Computed values

Formula, Space group, System, Theory, Remark, Result
non-crystalline In–Ga–Zn oxide with [In]:[Ga]:[Zn] = 2:2:1, -, "In atom (bonded to 6 O; 2.75 Å from the defect) at interstitial H (charge +1; as a hydroxyl; nearest metals In at 2.3 Å, In at 2.6 Å, In at 2.7 Å, In at 2.7 Å and Ga at 3.0 Å)", HSE06 on r2SCAN geometries, "such values missed their lab check, which had only other elements; a learned potential made the glass; includes a lasting rearrangement of the glass; the sign means little, as η is near 1", ¹¹⁵In quadrupole coupling C_Q (eQV_zz/h) -141 MHz
zinc-blende SiGe, F-43m, "interstitial Zn, an ordered alloy, net spin 0 μB at charge +2 and 1 μB at charge +1", HISS, such values missed their lab check, PL band width W(0 K) for electron capture by the +2 state 0.05 eV; photoluminescence linewidth at 0 K for recombination of a valence-band hole with the defect in charge state +1 0.05 eV